TPSS gives PbSiCSn (space group Pmm2) a computed band gap of 0.00 eV.

HSE06 gives MgPb2ZnTe4 (space group Pmm2) (on the lattice of MgCd2ZnTe4) (remark: doubtful: the cells may differ in a second way, such as a distortion that only some of them made, so their differences needn't come from the stated change) a computed band gap of 0.45 eV.

HSE06 predicts that Ca3Zn3Hg (space group Imm2) has a computed band gap of 0.00 eV.

PBEsol gives CrTeO6 (space group P4/mmm, #123) a computed band gap of 0.00 eV.

r2SCAN gives AlRhPu (space group P-62m, #189) (remark: not the ground state) a computed band gap of 0.00 eV.

HSE06+D3 predicts that α-CF4 (space group C2/c) (at 4 GPa) (remark: doubtful: two programs disagree under rVV10) has a computed band gap of 12.58 eV.

r2SCAN predicts that Ni2Pt5Co2Pd (space group P2/m, #10) (+1% strain applied along the [100] axis) has a computed band gap of 0.00 eV.

HSE03 gives AuGe4 (space group Ccce, #68) a computed band gap of 0.00 eV.

LAK predicts that hafnium germanate (space group Cmmm, #65) has a computed band gap of 2.42 eV.

TASK gives C10H14O4Pt (space group P-1) (at 4 GPa) a computed band gap of 2.70 eV.

PBEsol+DMFT predicts that Ti3Ni2Pt3Co (space group Imm2, #44) has a computed band gap of 0.00 eV.

HSE06+D3(BJ) predicts that ordered BiSe1.75S0.25 (space group Cm, #8) (-1.6% strain applied along the [010] axis) has a computed band gap of 1.26 eV.